Formula & Space group & Case & Functional & Result \\
\hline
MnAlGe & Pnma & at 300 K & DFT-r2SCAN & third- to second-order force ratio F3/F2 in percent at classical thermal displacements 19; percentage contribution of four-phonon processes to the scattering of heat-carrying phonons 6; coherence contribution to lattice thermal conductivity in percent 7 \\
Ba6TeSe2S3 & C2/m & - & r2SCAN+rVV10 & rms displacement of Se along the a axis at 298 K 0.107 angstrom; b-axis RMS displacement of Se at 298 K 0.106 angstrom; rms displacement of Se along c at 298 K 0.107 angstrom; rms displacement of S along the a axis at 298 K 0.109 angstrom; b-axis RMS displacement of S at 298 K 0.107 angstrom; rms displacement of S along c at 298 K 0.108 angstrom \\